Formula; Symmetry; System; Functional; Result
beta-zirconium monosilicide; -; Ge-for-Si substitution (Ge_{Si}), site fraction 1/12; r2SCAN; "unit cell dimension a 3.776 Å; unit cell dimension b 9.961 Å; lattice constant c 3.767 Å; average distance from the impurity site to the 9 nearest atoms 2.745 Å; relative variation of the volume per atom 0.509 %"
InGa5Sb6; P2; -; r2SCAN; "unit cell dimension a 6.209 Å; unit cell dimension b 6.213 Å; lattice constant c 9.782 Å"
intermetallic IrPt4Pd3; C2/m; Ag-for-Pd substitution (Ag_{Pd}) (next to 4 Pd and 8 Pt), site fraction 1/12; r2SCAN; "unit cell dimension a 5.524 Å; unit cell dimension b 5.521 Å; lattice constant c 8.354 Å; average distance from the impurity site to the 12 nearest atoms 2.798 Å; relative variation of the volume per atom 0.403 %"
SrPtAuIn; R3m; -; r2SCAN; "unit cell dimension a 4.674 Å; lattice constant c 15.62 Å"